First-principles data

Calculations on Ta (Im-3m, no. 229) (under a constant hydrostatic pressure of 4 GPa, in shear on (112) along [-1-11], other stresses relaxed, stress and strain counted from the hydrostatic state) with r²SCAN (remark: past the first instability in r2SCAN) yield a distance between the Ta-Ta neighbours that the load stretches most (at 17.5% shear strain) of 3.579 Å, a distance between the Ta-Ta neighbours that the load stretches most (at 19.3% shear strain) of 3.610 Å, a distance between the Ta-Ta neighbours that the load stretches most (at 21% shear strain) of 3.642 Å, a distance between the Ta-Ta neighbours that the load stretches most (at 22.8% shear strain) of 3.674 Å and a distance between the Ta-Ta neighbours that the load stretches most (at 24.5% shear strain) of 3.708 Å.